DFT results

compound	space group	method	lowest zone-centre optic mode frequency (negative when imaginary) [cm⁻¹]
trigonal PtTe4Ti	P-3m1	r2SCAN+D3(BJ)	29.50